DFT results

[r2SCAN+rVV10] Bi1 In1 Te3 in No. 11, (1 0 1) slab: IP = 5.0 eV
[r2SCAN+rVV10] As1 Mn1 Tb1 Te1 in No. 59, (0 0 1) slab (remark: 4f levels left out): IP = 5.5 eV
[r2SCAN+U] Cu1 F4 N1 O1 in No. 9, (0 1 0) slab: IP = 9.0 eV
[r2SCAN] alpha-quartz germania in No. 152, (0001) slab: IP = 8.7 eV
[r2SCAN] Cs2 F6 Xe1 in No. 64, (1 0 0) slab: IP = 6.0 eV
[r2SCAN] B2 Ni5 O10 Zr1 in No. 26, (1 2 0) slab: IP = 4.4 eV
[r2SCAN+U] Mn1 O3 Th1 in No. 62, (1 0 0) slab: IP = 4.2 eV
[r2SCAN+rVV10] As2 Mn6 Te3 in No. 67, (0 0 1) slab: IP = 5.0 eV